the aqueous conversion of [Ba(HO2)(H2O)8]⁺ (capped square antiprismatic, singlet, ligand bound by 1 OH, protonated at coordinated O) to [Ba(HO2)(H2O)8]⁺ (capped square antiprismatic, singlet, ligand bound by 1 O, protonated at O) (ligand, in any protonation state: peroxide) was studied in r2SCAN-D4/SMD//B3LYP-D4 with no outer waters (remark: not checked against measurements), where its standard Gibbs energy change at 25 °C equals 5.2 kJ/mol.